First-principles data

added Ga atom in a-ZrO2, net charge +3, mean of the cells by DD-PBE0 on r2SCAN geometries (remark: not checked against measurements; a learned potential made the glass) -> E_m for migration 10 Å away from the lowest-energy site 3.58 eV
amorphous indium zinc oxide with an atomic In:Zn ratio of 2:1, O atom (of a hydroxyl; neighbours In at 2.13 Å (which has 6 O), In at 2.16 Å (6 O); H at 0.992 Å; 0.99 Å from the defect) at interstitial H (charge +1; as a hydroxyl; nearest metals In at 2.6 Å, In at 2.7 Å, In at 3.0 Å, In at 3.1 Å and In at 3.1 Å) by r2SCAN (remark: such values missed their lab check; a learned potential made the glass; includes a lasting rearrangement of the glass; the sign means little, as η is near 1) -> NQCC C_Q for ¹⁷O -4.83 MHz, asymmetry parameter η of the electric field gradient tensor 0.96
wurtzite Al0.67Sc0.33N with Ca on 4.17% of the cation sites and Hf on 4.17% of the cation sites, stress-free, one quasi-random Al28Sc16Hf2Ca2N48 cell by LDA -> static dielectric constant in the c-plane, strain-clamped 10.18, static dielectric constant along c at fixed strain 14.59
monoclinic zirconia (P21/c), (Ga_{Zr} + Nb_{Zr}) complex, charge -1, spin 1/2, about C1 symmetry, nucleus: O with 3 Zr at 2.15 to 2.27 Å and 1 Nb at 2.19 Å, 2.19 Å from the atom with the most spin by HSE06 -> ¹⁷O A-tensor eigenvalue of smallest magnitude 4.85 MHz, ¹⁷O A-tensor eigenvalue of intermediate magnitude 5.79 MHz, principal component of A(¹⁷O) with the largest absolute value -6.24 MHz, core-polarisation term of the isotropic ¹⁷O HFCC 1.67 MHz
the reaction CH3CH2OH* → CH3CHOH* + H* on Mo(110) precovered with 10.7 O per nm², 1.12 nm² cell by harmonic transition-state theory on r2SCAN+rVV10//rev-vdW-DF2 (remark: the same calculation in rev-vdW-DF2 missed its lab check on clean surfaces' barriers; the layer has a lower arrangement that the search missed; any barrier to entering the layer is left out) -> log10 of the probability of reaction per impinging gas molecule at 300 °C, provided the layer does not block it -3.5
a free-standing (011) film of 8 cation layers cut from polar orthorhombic (Pca21) HfO2, polar axis c, with 1 × (Cl⁻ added on the positive face and H⁺ added on the negative face) per 37 Å² cell by HSE06 on r2SCAN+rVV10 geometries (remark: not checked against measurements; the bare film is only metastable; sensitive to the arrangement of H) -> IP − IP_bare (each from the bulk valence band edge and averaged over both faces) 1.23 eV
cubic boron nitride (F-43m), (C_{B} + H_{i}) complex, charge -2, C1 but nearly Cs symmetry, atom: the defect's C, with 1 H, 2 N and 1 B as neighbours by r2SCAN -> largest principal self-force constant with all other atoms frozen 71.3 eV/Å², on-site IFC (intermediate axis, other atoms fixed) 47.3 eV/Å², self-force constant along the softest principal axis with the rest of the lattice frozen 39.8 eV/Å²
hexagonal tantalum nitride (P-62m), vanadium substituting for tantalum, most favorable crystallographically distinct site by PBEsol on r2SCAN geometries (remark: not checked against measurements; may not be converged with the cell's size) -> V impurity formation energy, referenced to bulk V and bulk Ta 0.41 eV